| Compound | Symmetry | System | Theory | Relative coherence contribution to the lattice thermal conductivity at 300 K (BTE, r2SCAN+U, mass of one element modified) [%] | Ratio of four-phonon to total scattering for heat-transporting modes at T = 300 K in an r2SCAN+U BTE calculation with the mass of one atomic species altered [%] | Mean free path Λ50 at which the normalised cumulative κ_lat reaches 0.5 (r²SCAN+U BTE, one element's mass modified, T = 300 K) [nm] | κL along a at 300 K (r2SCAN+U BTE, one element's mass changed) [W/(m K)] | Lattice thermal conductivity along the b axis at 300 K (BTE, r2SCAN+U) with the atomic mass of one element modified [W/(m K)] | κph ∥ c (300 K, phonon BTE, r2SCAN+U, mass of one atomic species changed) [W/(m K)] |
|---|---|---|---|---|---|---|---|---|---|
| delafossite CuGaO2 | R-3m | temperature: 300, mass of: Ga, mass: 52.0 | Boltzmann equation in r2SCAN+U, with Ga's mass set to 52 | 1.00 | 14.0 | 89.0 | 25.39 | 25.39 | 45.52 |
| Zn2Mo3O8 | P6_3mc | temperature: 300, mass of: Zn, mass: 24.3 | Boltzmann equation in r2SCAN+U, with Zn's mass set to 24.3 | 3.22 | 3.5 | 60.7 | 14.50 | 14.50 | 7.58 |
| CaMgO2 | R-3m | temperature: 300, mass of: Mg, mass: 50.9 | Boltzmann equation in r2SCAN+U, with Mg's mass set to 50.9 | 2.67 | 7.9 | 19.8 | 10.73 | 10.73 | 10.18 |